Computed values

When BaF₆FeK (space group P312) is calculated with r2SCAN+U, the energy offset of the next same-spin conduction band is 0.00 eV, the m*_DOS,h is 32 mₑ, the effective density of states in the valence band at 300 K is 4.5e+21 cm⁻³ and the spacing between the uppermost valence band and the next one of like spin is 0.00 eV.